r2SCAN+rVV10 gives the reaction PH3(g) + H* → PH2* + H2(g) (exchange with a surface group; the two bonds swap partners) at a surface Si atom that is rebonded to a step on Si(001)-(2×1):H with rebonded SB steps (in-plane supercell area 4.73 nm²) a ZPE shift of the forward reaction barrier, from the adsorbed state of -0.10 eV, a ZPE(TS) − ZPE(separated reactants) of -0.05 eV, a change in the pre-reaction adsorption energy on including ZPE of 0.05 eV and a change in zero-point energy from the separated reactants to the separated products of -0.10 eV.